Calculated properties

1. Ni2Al3 in P-3m1, cleavage along the (10-10) plane, D513 structure, cut between atomic planes 1.16 Å apart, with Al outermost on one side and Ni and Al on the other: RPBE on rescaled r2SCAN geometries (remark: not checked against measurements) ideal work of separation to form two surfaces relaxed with (1×1) periodicity 3.27 J m⁻², unrelaxed work of separation (both surfaces combined) 3.48 J m⁻², maximum traction under rigid separation (estimated at the r2SCAN peak-traction opening) 21.8 GPa